Computed values

a-InGaZnO₄ (low density, 4.75 g/cc), O atom (bonded to 2 In and 1 Ga; 3.62 Å from the defect) at interstitial H (charge +1; as a hydroxyl; nearest metals Zn at 2.6 Å, In at 2.6 Å, In at 2.7 Å, Ga at 3.3 Å and Ga at 3.6 Å) by HSE06 on r2SCAN geometries (remark: such values missed their lab check; a learned potential made the glass; includes a lasting rearrangement of the glass) => nuclear quadrupole coupling constant C_Q of ¹⁷O 5.31 MHz